wurtzite GaN in P6₃mc, Rh_Ga defect, 1 in every 18 substituted by HSE -> calculated widest band gap in the vicinity of the Fermi level 1.173 eV, calculated occupied-unoccupied gap 0.000 eV, net magnetic moment of the simulation cell (spin only) 2 μB, highest spin magnetic moment among all atomic sites 1.368 μB; vs experimental value: undoped GaN (P63mc): band gap = 3.4 eV (bulk)
(110) tetragonal Hf₃Te surface in I4̄, 7.9 Å thick film by optB86b-vdW -> vacuum work function 4.0 eV
tetragonal SrRu₂GeAs in I4mm by r2SCAN+SOC -> near-Fermi-level density of states (DOS, window half-width ≈ 0.4 eV) 0.470 states/eV per atom
monoclinic LaYSc₂O₈ in Cm by LC-ωPBE -> median energy of optical transitions 16.77 eV
WTiSiGe3 in C2 by mBEEF -> calculated Eg 0.0 eV
LaSn, (001) thin film, t ≈ 13 Å, outermost La atoms replaced with Ba by r²SCAN -> near-Fermi-level density of states (DOS, window half-width ≈ 0.2 eV) 0.857 states/eV per atom
cubic perovskite BaNbO₃ in Pm3̄m by GGA-PBEsol -> optical reflectance for 589 nm light 4.134 %, index of refraction at 589 nm 0.711, k at 589 nm 0.198, index of refraction at 193 nm 1.772, k at 193 nm 0.464
(112̄0) rhombohedral SrPdNiZn surface in R3m, 4.3 Å thick film by GGA-PBEsol -> vacuum work function 3.9 eV
triclinic In₇P₅As₂ in P1, V_P⁰ defect (site 1 of 5), cell size N_atoms = 28 by HSE -> calculated widest band gap in the vicinity of the Fermi level 0.438 eV, calculated occupied-unoccupied gap 0.000 eV
rhombohedral CsTbS₂ in R3̄m by HSE (remark: doubtful: the k-points may have missed a band edge, or a crossing of bands) -> calculated Eg 3.0 eV
CaTlTeI, freestanding sheet by DFT-LDA (remark: doubtful) -> electron affinity 4.0 eV
tetragonal TiNb₂Sb in P4₂/mmc, Pb_Sb defect, 1 in every 8 substituted by r²SCAN -> near-Fermi-level density of states (DOS, window half-width ≈ 0.4 eV) 1.028 states/eV per atom
Zr4Co7Ge6 in Im-3m, neutral Zr vacancy, 34-atom cell, from the pure elements by MS2 (remark: doubtful: it includes the strain energy of another functional's geometry) -> E_form 3.6 eV
orthorhombic PtPd₁₄Bi in Amm2, V_Pd⁰ defect (site 2 of 7), cell size N_atoms = 32 by HSE -> near-Fermi-level density of states (DOS, window half-width ≈ 0.4 eV) 1.030 states/eV per atom
trigonal Ba₃MnNb₂O₉ in P3̄m1, V_O⁰ defect (next to 2 Nb), cell size N_atoms = 30 by GGA-PBEsol (remark: doubtful: the moment doesn't fit the electron count, so bands are partly filled on this k-mesh) -> net magnetic moment of the simulation cell (spin only) 8.875 μB, highest spin magnetic moment among all atomic sites 4.000 μB
ScRh2Pt2In3 in Cm by HSE -> volume per atom 17 Å³/atom
(112̄0) trigonal CoCuSnBi surface in P3m1, 8.1 Å thick film by BEEF-vdW -> vacuum work function 4.6 eV
ScHfIrCo in F-43m, (110) surface, 9.0 Å film by DFT-LDA -> net magnetization 0.0 Bohr magnetons per atom
Nb3Rh in Fm-3m, neutral Rh vacancy, 32-atom cell, Nb-rich by optPBE-vdW (remark: doubtful: it includes the strain energy of another functional's geometry) -> E_form 2.4 eV
rhombohedral LaFeO₃ in R3̄c by r²SCAN -> net magnetization 1.0 Bohr magnetons per atom; vs experimental value: LaFeO3 (orthorhombic perovskite, Pnma): saturation moment per atom = 0.0088 μB (single crystal, in a saturating field, weak ferromagnetic moment of canted antiferromagnet)
orthorhombic Fe₁₁Co₂Pt₂Ni in Pmm2, V_Fe⁰ defect (next to 8 Fe), cell size N_atoms = 32 by r²SCAN -> near-Fermi-level density of states (DOS, window half-width ≈ 0.4 eV) 0.643 states/eV per atom, spin polarization near the Fermi level -57.21 %, net magnetic moment of the simulation cell (spin only) 73.77 μB, highest spin magnetic moment among all atomic sites 3.208 μB
In4Ga3Sb7 in R3, Te substituting for Sb (site 2 of 3), 1 in 14 by optB86b-vdW -> calculated occupied-unoccupied gap 0.000 eV
cubic CaPtP in P2₁3 by HSE (remark: doubtful: the average over energy may be far from the value at the Fermi level itself, and can even change the other way) -> near-Fermi-level density of states (DOS, window half-width ≈ 0.4 eV) 0.247 states/eV per atom
Mg2RhAu in Fm-3m by r2SCAN+SOC -> calculated Eg 0.0 eV
MgAlNO in Pca21, Ga substituting for Al, 6.25% Ga by AM05 -> calculated widest band gap in the vicinity of the Fermi level 2.959 eV, calculated occupied-unoccupied gap 2.959 eV
Sc4GeTe4 in C2/m, (110) surface, 15.1 Å film by DFT-LDA -> E_vac − E_VBM 4.6 eV
orthorhombic VCu₇Ru in Imm2 by r²SCAN -> volume per atom 12 Å³/atom
(100) orthorhombic LaFe₂AlO₆ surface in Imm2, 8.4 Å thick film by r²SCAN -> net magnetization 1.0 Bohr magnetons per atom
hexagonal Zr₆CoSn₂ in P6̄2m, Zr_Sn⁰ defect, 27-atom cell, μi = μi(pure element) by DFT-LDA (remark: doubtful: it includes the strain energy of another functional's geometry) -> E_form 1.7 eV
hexagonal SrCu₃Si₂ in P6₃/mmc, Al_Si defect, 1 in every 12 substituted by r2SCAN+rVV10 -> near-Fermi-level density of states (DOS, window half-width ≈ 0.4 eV) 0.348 states/eV per atom
InCu3O2 in Cmce, (110) surface, 6.9 Å film by HSE (remark: doubtful: it includes the strain energy of another functional's geometry) -> surface energy per unit area 0.5 J m⁻²
rhombohedral GeBi₂Te₄ in R3̄m, Be_Ge defect, 1 in every 4 substituted by HSE (remark: doubtful: it includes the strain energy of another functional's geometry) -> substitution energy E_sub 0.0 eV